First-principles data

## W on the Al site at the Σ5 (210)[001] symmetric tilt grain boundary of L1_2 Al<sub>3</sub>Sc, GB solute coverage = 0.89 atoms nm⁻²
DFT-r2SCAN results
remark: not checked against measurements
lowest segregation energy relative to the same kind of site in bulk Al<sub>3</sub>Sc (negative if bound): -0.85 eV